DFT results

DFT-r2SCAN predicts that Mg$_{6}$S$_{3}$OSe$_{2}$ (P1) has a conduction-band effective mass of 0.27 m₀.
r2SCAN+D3(BJ)-ATM gives CdGa4P4Se (R3m) (remark: doubtful) a conduction-band effective mass of 0.18 m₀.
r2SCAN+rVV10 predicts that Mg$_{3}$Mn$_{2}$HgS$_{6}$ (P3m1) (remark: not the ground state) has a conduction-band effective mass of 0.33 m₀.
mBEEF gives Cs$_{2}$PdSe$_{2}$ (Immm) a conduction-band effective mass of 1.04 m₀.
DFT-r2SCAN gives Sr$_{2}$Hf$_{3}$S$_{8}$ (C2/m) (remark: doubtful) a conduction-band effective mass of 0.70 m₀.
r2SCAN+D3(BJ) predicts that Ba$_{3}$La$_{3}$YO$_{9}$ (R3) has a conduction-band effective mass of 0.59 m₀.
HSE06+D3(BJ) predicts that K2ThI6 (P-31m) has a conduction-band effective mass of 1.27 m₀.
DFT (LDA) predicts that Ca$_{3}$Al$_{2}$Se$_{6}$ (R3) has a conduction-band effective mass of 0.26 m₀.
DFT-r2SCAN predicts that Ca$_{3}$Lu$_{4}$O$_{9}$ (R32) has a conduction-band effective mass of 0.43 m₀.
DFT (LDA) predicts that LuH2I (R-3m) has a conduction-band effective mass of 1.44 m₀.
vdW-DF-cx gives Sr2AsBr (R-3m) (remark: doubtful) a conduction-band effective mass of 0.42 m₀.
rVV10 gives Tl$_{3}$TeI (C2/m) a conduction-band effective mass of 0.31 m₀.